First-principles data

the fourth intermediate in the aqueous cleavage of the Si-O bond of Si(OH)F2-OSiH3 (a cluster model of SiO2) by H2F3⁻ (3 further explicit waters, etchant at 1 mol/L, associative path; at this point: adduct) was studied in B3LYP-D4/C-PCM, where its Si-O bond distance (bond to the leaving group) equals 1.856 Å.

Within ωB97X-D3(BJ), the gas-phase reaction Si(CH3)3(N(CH3)2) + SiF(OH)(OSiH3)2 → Si(CH3)3(OSiF(OSiH3)2) + HN(CH3)2 (second reactant: a molecular model of a silanol beside a fluoride; surface modeled: silica) is found to have a length of the newly formed Si–O bond in the first product of 1.67 Å, a MBO of the newly formed Si–O bond in product 1 of 1.02, a Si Hirshfeld charge (reaction site, first product) of 0.46 e, a new H–N bond length in the second product of 1.01 Å and a Mayer's bond order for the new hydrogen-nitrogen bond in the second-listed product of 0.98.

Within B3LYP-D4/C-PCM, the first transition state in the aqueous cleavage of the Si-O bond of Si(CH3)3-OSiH3 (a cluster model of a low-k organosilicate) by NH2OH (by its O) (3 further explicit waters, etchant at 1 mol/L, associative path; at this point: Si-O forms) is found to have a Si-O bond distance (bond to the leaving group) of 1.778 Å, a magnitude of the imaginary wavenumber of 72 cm-1, a bond-forming Si–O distance of 2.425 Å and an angle between the incoming and leaving groups at the reaction center of 177 degrees.

Within ωB97X-D3(BJ), the reactant complex of the gas-phase reaction Al(CH3CH(CH3)O)(CH3)2 + SiH(NH2)3 → AlH(CH3)2 + Si(NH2)3(OCH(CH3)2) (singlet; second reactant: a molecular model of a hydride on nitride; surface modeled: silicon nitride) is found to have a Si–O separation for the bond created by the reaction of 2.83 Å and a Mayer bond order (MBO) of the Si–O bond created during the reaction of 0.07.

the third transition state in the aqueous cleavage of the Si-O bond of Si(OH)3-OGa(OH)2(H2O) (a cluster model of a silicate of Ga) by water (3 further explicit waters, in pure water, associative path; at this point: Si-O breaks) was studied in B3LYP-D4/C-PCM, where its Si-O bond distance (bond to the leaving group) equals 2.280 Å and its magnitude of the imaginary wavenumber equals 146 cm-1.

the fourth transition state in the aqueous cleavage of the Si-O bond of Si(OH)2F-OSiH3 (a cluster model of SiO2) by water (helped by NH4⁺) (3 further explicit waters, etchant at 1 mol/L, associative path; at this point: Si-O breaks) was studied in B3LYP-D4/C-PCM, where its Si-O bond distance (bond to the leaving group) equals 2.188 Å and its magnitude of the imaginary wavenumber equals 111 cm-1.

the first transition state in the aqueous cleavage of the Si-O bond of Si(OSiH3)2(OH)-OSiH3 (a cluster model of SiO2) by HF with acetic acid (3 further explicit waters, etchant at 1 mol/L, its parts already together, associative path; at this point: Si-F forms and H transfer) was studied in B3LYP-D4/C-PCM, where its Si-O bond distance (bond to the leaving group) equals 1.682 Å, its magnitude of the imaginary wavenumber equals 130 cm-1, its bond-forming Si–F distance equals 2.223 Å and its angle between the incoming and leaving groups at the reaction center equals 179 degrees.

the second intermediate in the aqueous cleavage of the Si-O bond of Si(NHSiH3)(OSiH3)(OH)-OSiH3 (a cluster model of silicon oxynitride) by water (3 further explicit waters, in pure water, associative path; at this point: adduct) was studied in B3LYP-D4/C-PCM, where its Si-O bond distance (bond to the leaving group) equals 1.794 Å.

the first intermediate in the aqueous cleavage of the Si-O bond of Si(OH)3-OGe(OH)3 (a cluster model of SiGe's oxide) by HF2⁻ (3 further explicit waters, etchant at 1 mol/L, associative path; at this point: adduct) was studied in B3LYP-D4/C-PCM, where its Si-O bond distance (bond to the leaving group) equals 1.658 Å, its new-bond length d(Si–F) equals 1.774 Å and its ∠(new bond, bond to LG) equals 92 degrees.

aqueous SiF-O at a corner of the cage Si4O6, whose other corners bear H (reactant, before attack at the bond written as a dash) was studied in B3LYP-D4/C-PCM, where its Si-O bond distance (bond to the leaving group) equals 1.638 Å.

the second intermediate in the aqueous cleavage of the Si-O bond of Si(OSiH3)2(OH)-OSiH3 (a cluster model of SiO2) by water (helped by H2SO4) (3 further explicit waters, etchant at 1 mol/L, its parts already together, associative path; at this point: adduct) was studied in B3LYP-D4/C-PCM, where its Si-O bond distance (bond to the leaving group) equals 1.897 Å.

the second intermediate in the aqueous cleavage of the Si-O bond of SiH2(OSiH3)-OSiH3 (a cluster model of hydrogen silsesquioxane) by H3PO4 (3 further explicit waters, etchant at 1 mol/L, associative path; at this point: adduct) was studied in B3LYP-D4/C-PCM, where its Si-O bond distance (bond to the leaving group) equals 2.445 Å.

the intermediate in the aqueous cleavage of the Si-O bond of Si(CH3)3-OSiH3 (a cluster model of a low-k organosilicate) by HO2⁻ (keeping its O-O bond) (3 further explicit waters, etchant at 1 mol/L, associative path; at this point: adduct) was studied in B3LYP-D4/C-PCM, where its Si-O bond distance (bond to the leaving group) equals 1.881 Å.

the third transition state in the aqueous cleavage of the Si-O bond of Si(OSiH3)3-OH (a cluster model of SiO2) by HF2⁻ with NH4⁺ (3 further explicit waters, etchant at 1 mol/L, its parts already together, associative path; at this point: Si-O breaks) was studied in B3LYP-D4/C-PCM, where its Si-O bond distance (bond to the leaving group) equals 2.314 Å and its magnitude of the imaginary wavenumber equals 119 cm-1.

the gas-phase reaction SiF$_{4}$ + HCOOH → SiF$_{3}$OCHO + HF was studied in ωB97X-D3(BJ), where its length of the newly formed Si–O bond in the first product equals 1.65 Å, its MBO of the newly formed Si–O bond in product 1 equals 1.17, its Si Hirshfeld charge (first product) equals 0.66 e, its new H–F bond length in the second product equals 0.93 Å and its Mayer's bond order for the new hydrogen-fluorine bond in the second-listed product equals 0.97.

the transition state in the aqueous cleavage of the Si-O bond of SiH3-OSiH3 (a cluster model of hydrogen silsesquioxane) by H3PO4 (3 further explicit waters, etchant at 1 mol/L, direct path with no adduct; at this point: Si-O forms, Si-O breaks and 3 H transfers) was studied in B3LYP-D4/C-PCM, where its Si-O bond distance (bond to the leaving group) equals 1.797 Å, its magnitude of the imaginary wavenumber equals 593 cm-1, its bond-forming Si–O distance equals 2.023 Å and its angle between the incoming and leaving groups at the reaction center equals 175 degrees.

the third intermediate in the aqueous cleavage of the Si-O bond of Si(OH)3-OH by water (3 further explicit waters, in pure water, associative path; at this point: adduct) was studied in B3LYP-D4/C-PCM, where its Si-O bond distance (bond to the leaving group) equals 1.924 Å.

the first intermediate in the aqueous cleavage of the Si-O bond of SiF3-OSiF3 (a cluster model of SiO2) by F⁻ (3 further explicit waters, etchant at 1 mol/L, associative path; at this point: adduct) was studied in B3LYP-D4/C-PCM, where its Si-O bond distance (bond to the leaving group) equals 1.671 Å.

the SiO$_{2}$ model cluster Si(OSiH$_{3}$)(OH)$_{2}$-OSiH$_{3}$ at the second transition state of its silicon–oxygen bond scission by HF in aqueous medium (1 further explicit water, etchant at 1 mol/L, associative path; at this point: 2 H transfers) was studied in B3LYP-D4/C-PCM, where its Si-O bond distance (bond to the leaving group) equals 1.755 Å and its magnitude of the imaginary wavenumber equals 212 cm-1.

Within ωB97X-D3(BJ), the product complex that precedes separation into Si(OCH$_{3}$)$_{2}$(CH$_{2}$CH$_{2}$CH$_{3}$)(OSiH$_{2}$OSiH$_{2}$OH) and CH$_{3}$OH in the vapor-phase Si(OCH$_{3}$)$_{3}$(CH$_{2}$CH$_{2}$CH$_{3}$) + HOSiH$_{2}$OSiH$_{2}$OH reaction (singlet; path: proton relay through the neighboring OH; second reactant: a molecular model of a pair of neighbouring silanols; surface modeled: silica) is found to have a d(Si–O) for the bond broken by the reaction of 3.84 Å, a Mayer bond order (MBO) of the Si–O bond cleaved during the reaction of 0.00, a H-O distance (shorter bond that the reaction breaks) of 3.17 Å, a H-O Mayer bond order (shorter bond that the reaction breaks) of 0.00, a H-O distance (longer bond that the reaction breaks) of 3.80 Å and a H-O Mayer bond order (longer bond that the reaction breaks) of 0.00.

Within ωB97X-D3(BJ), the gas-phase reaction SiCl(CH3)3 + SiF(OH)(OSiH3)2 → Si(CH3)3(OSiF(OSiH3)2) + HCl (second reactant: a molecular model of a silanol beside a fluoride; surface modeled: silica) is found to have a length of the newly formed Si–O bond in the first product of 1.67 Å, a MBO of the newly formed Si–O bond in product 1 of 1.02, a Si Hirshfeld charge (reaction site, first product) of 0.46 e, a new H–Cl bond length in the second product of 1.28 Å and a Mayer's bond order for the new hydrogen-chlorine bond in the second-listed product of 0.99.

Within B3LYP-D4/C-PCM, the fourth transition state in the aqueous cleavage of the Si-O bond of SiF3-OSi(NH2)3 (a cluster model of silicon oxynitride) by acid hydrolysis with H3O⁺ (3 further explicit waters, etchant at 1 mol/L, associative path; at this point: Si-O breaks) is found to have a Si-O bond distance (bond to the leaving group) of 2.185 Å and a magnitude of the imaginary wavenumber of 122 cm-1.

the second transition state in the aqueous cleavage of the Si-O bond of Si(OH)2-O in the ring Si(OH)2O(Si(OH)2O)2 (a cluster model of strained SiO2) by HF with H3O⁺ (3 further explicit waters, etchant at 1 mol/L, its parts already together, associative path; at this point: H transfer) was studied in B3LYP-D4/C-PCM, where its Si-O bond distance (bond to the leaving group) equals 1.873 Å and its magnitude of the imaginary wavenumber equals 499 cm-1.

Within B3LYP-D4/C-PCM, the first transition state in the aqueous cleavage of the Si-O bond of Si(OH)2F-OSiH3 (a cluster model of SiO2) by F⁻ (3 further explicit waters, etchant at 1 mol/L, associative path; at this point: Si-F forms) is found to have a Si-O bond distance (bond to the leaving group) of 1.636 Å, a magnitude of the imaginary wavenumber of 150 cm-1, a bond-forming Si–F distance of 2.320 Å and an angle between the incoming and leaving groups at the reaction center of 80 degrees.

the first intermediate in the aqueous cleavage of the Si-O bond of SiF3-OB(OH)3⁻ (a cluster model of borosilicate glass) by water (helped by H3PO4) (3 further explicit waters, etchant at 1 mol/L, associative path; at this point: adduct) was studied in B3LYP-D4/C-PCM, where its Si-O bond distance (bond to the leaving group) equals 1.616 Å.

Within B3LYP-D4/C-PCM, TS1 for Si–O cleavage by HF in the SiO$_{2}$ cluster model Si(OSiH$_{3}$)F$_{2}$-OSiH$_{3}$ in aqueous solution (2 further explicit waters, etchant at 1 mol/L, associative path; at this point: Si-F forms and H transfer) is found to have a Si-O bond distance (bond to the leaving group) of 1.612 Å, a magnitude of the imaginary wavenumber of 216 cm-1, a bond-forming Si–F distance of 2.231 Å and an angle between the incoming and leaving groups at the reaction center of 81 degrees.

Within ωB97X-D3(BJ), the gas-phase reaction Si(CH3)3(NHSi(CH3)3) + SiH3OH → Si(CH3)3(OSiH3) + Si(CH3)3(NH2) (second reactant: a molecular model of a lone silanol, in its smallest model; surface modeled: silica) is found to have a length of the newly formed Si–O bond in the first product of 1.66 Å, a MBO of the newly formed Si–O bond in product 1 of 1.06, a Si Hirshfeld charge (reaction site, first product) of 0.46 e, a new H–N bond length in the second product of 1.01 Å and a Mayer's bond order for the new hydrogen-nitrogen bond in the second-listed product of 0.95.

Within B3LYP-D4/C-PCM, the second transition state in the aqueous cleavage of the Si-O bond of Si(OH)3-OCH3 (a cluster model of deposited SiO2) by HF (3 further explicit waters, etchant at 1 mol/L, associative path; at this point: 2 H transfers) is found to have a Si-O bond distance (bond to the leaving group) of 1.756 Å and a magnitude of the imaginary wavenumber of 618 cm-1.

the gas-phase reaction SiHCl$_{3}$ + HCOOH → SiCl$_{3}$OCHO + H$_{2}$ was studied in ωB97X-D3(BJ), where its length of the newly formed Si–O bond in the first product equals 1.66 Å, its MBO of the newly formed Si–O bond in product 1 equals 1.15, its Si Hirshfeld charge (first product) equals 0.41 e, its newly formed H–H bond length in the second product equals 0.76 Å and its order of the new H–H bond in the second reaction product from Mayer analysis equals 1.00.

Within B3LYP-D4/C-PCM, aqueous Si(OSi(OH)3)(OH)2-OSi(OH)3 (reactant, before attack at the bond written as a dash) is found to have a Si-O bond distance (bond to the leaving group) of 1.627 Å.

Within B3LYP-D4/C-PCM, the second activated complex formed when an aqueous NH$_{2}$O⁻ ion cleaves the silicon–oxygen bond of the SiO$_{2}$ model compound Si(OSiH$_{3}$)(OH)$_{2}$-OSiH$_{3}$ (3 further explicit waters, etchant at 1 mol/L, associative path; at this point: Si-O breaks) is found to have a Si-O bond distance (bond to the leaving group) of 2.369 Å and a magnitude of the imaginary wavenumber of 187 cm-1.

Within B3LYP-D4/C-PCM, the first intermediate in the aqueous cleavage of the Si-O bond of Si(OH)-O at a corner of the prism Si6O9, on the edge between its two triangles, whose other corners bear H (a cluster model of SiO2) by HF (3 further explicit waters, etchant at 1 mol/L, associative path; at this point: adduct) is found to have a Si-O bond distance (bond to the leaving group) of 1.674 Å, a new-bond length d(Si–F) of 1.714 Å and a ∠(new bond, bond to LG) of 91 degrees.